First-principles data

| Crystal | Functional | Shortest interfacial N–Ir bond, adsorbate N to surface Ir [Å] | N-H bond length of the adsorbed species [Å] |
|---|---|---|---|
| NH adsorbed on Ir(111) | rev-vdW-DF2 | 2.02 | 1.02 |